Simulation summary

- bixbyite dysprosium(III) oxide, $\mathrm{N_{O}}$ center, atoms exchanged with reservoirs of the pure elements: hybrid DFT (HSE06) (remark: the guest's 4f shell is frozen; not checked against measurements) formation energy (charge +4, Fermi level at VBM) -0.09 eV
- wurtzite zinc(II) oxide (P6$_3$mc, #186), $\mathrm{As_{O}}$ center, N↑ − N↓ equivalent to 0 μB at q = +3 and 1 μB at q = +2: hybrid DFT (HSE06) (remark: it has rearranged away from the named sites; the same atoms are lower as another defect; a lower electronic state was found; one charge is never the lowest (negative U); from an extrapolated curve; such values missed their lab check) E(q = +2, R$_{eq}$ of q = +3) − E(q = +2, R$_{eq}$ of q = +2) 1.88 eV
- amorphous Ru$_{70}$Ta$_{30}$ with one added Ga atom, optimized from starting points in the largest free-volume pockets, avg. over sites: RPBE on r2SCAN geometries (remark: the same calculation in r2SCAN missed its lab check; a learned potential made the glass; other atoms move most in some hops; single hops understate the barrier to diffusion) minimum migration energy for one hop 1.42 eV
- amorphous multicomponent oxide with In, Ga and Zn cations in a mole ratio of 1:1:2, O atom (neighbours Zn at 1.87 Å (which has 4 O), Zn at 1.90 Å (4 O), In at 2.09 Å (5 O)), quenched structure 8, no defects, broadening of 1 eV, energy axis shifted so the ZnO peak matches experiment: LAK with a full core hole on r2SCAN geometries (remark: not checked against measurements; a learned potential made the glass) O K-edge absorption cross section at the 1st of 5 peaks 1.00 Mb, absolute height of the 2nd of 5 peaks in the oxygen K-edge absorption spectrum 0.82 Mb, O K-edge XAS peak height (absolute cross section, 3rd of 5 peaks) 0.77 Mb, O K-edge absorption cross section at the 4th of 5 peaks 0.41 Mb, O K-edge absorption cross section at the 5th of 5 peaks 0.36 Mb
- HfO2 (Pca21), La on Hf's site next to Y on Hf's site, in its lowest form at each charge: hybrid DFT (HSE06) (remark: the pair may not be bound; its two charges lie on unlike sites or axes; not checked against measurements) (0/-2) charge transition level above the VBM at -1.5% hydrostatic volume change 1.131 eV, (0/-2) charge transition level above the VBM at +1.5% hydrostatic volume change 1.088 eV, thermodynamic transition level ε(0/-2) relative to the valence band maximum under -2% biaxial strain in the (001) plane 1.152 eV, thermodynamic transition level ε(0/-2) relative to the valence band maximum under +2% biaxial strain in the (001) plane 1.049 eV, ε(0/-2) − E$_{VBM}$ under [100] uniaxial stress at -1% strain 1.091 eV, ε(0/-2) − E$_{VBM}$ under [100] uniaxial stress at +1% strain 1.122 eV
- c-boron phosphide, $\mathrm{Y_{B}}$ center, charge q = 0, with off-site relaxation of Y: HSE06 (partly with r2SCAN force constants) + T-matrix (remark: not checked against measurements; from a small supercell, whose images affect the defect strongly) lowest frequency of resonant phonon scattering, identified from phase shifts, sharp or broad 2.5 THz
- CHOH adsorbed on Mo(110) precovered with 2.7 N(CH3)2 per nm², 1.12 nm² cell: r2SCAN+rVV10//rev-vdW-DF2 (remark: the same calculation in rev-vdW-DF2 missed its lab check on clean surfaces) E$_f$ [CH$_4$(g)/H$_2$O(g)/H$_2$(g) reference] 1.00 eV
- beta-Si3N4 (P63/m), vanadium (V, which isn't a vacancy) on Si's site, charge 0, spin 1/2, about Cs symmetry, nucleus: Si with 4 N at 1.72 to 1.73 Å, 3.08 Å from the atom with the most spin: hybrid DFT (HSE06) (remark: the isotropic part lacks core polarization) ²⁹Si isotropic hyperfine coupling constant -15.1 MHz, anisotropic ²⁹Si hyperfine constant b (A∥ = a + 2b) -1.39 MHz